Q: What does r2SCAN give for InTe (R-3m)?
A: The electron effective mass in the lightest direction is 0.15 m_e, the electron effective mass in the heaviest direction is 0.17 m_e, the electron DOS mass is 0.16 m_e, the vertical energy gap from the conduction band edge to the next band up is 1.24 eV, the smallest vertical gap to the next band up among states near the conduction band edge is 1.17 eV and the hole effective mass in the lightest direction is 0.12 m_e.
As measured, InTe (tetragonal, I4/mcm) has an electron mass of 0.09 m_e and a hole mass of 0.26 m_e.

Task: estimate the r2SCAN result for Ge₂SiC₃ (No. 36).
Answer: electron effective mass in the lightest direction 0.21 m_e, electron effective mass in the heaviest direction 0.86 m_e, electron DOS mass 0.90 m_e, vertical energy gap from the conduction band edge to the next band up 1.97 eV, smallest vertical gap to the next band up among states near the conduction band edge 0.08 eV and hole effective mass in the lightest direction 0.75 m_e

Q: What does r²SCAN+rVV10 give for LuAgMgCl6 (P312)?
A: The electron effective mass in the lightest direction is 0.42 m_e, the electron effective mass in the heaviest direction is 0.77 m_e, the electron DOS mass is 0.50 m_e, the vertical energy gap from the conduction band edge to the next band up is 0.71 eV, the smallest vertical gap to the next band up among states near the conduction band edge is 0.60 eV and the hole effective mass in the lightest direction is 2.31 m_e.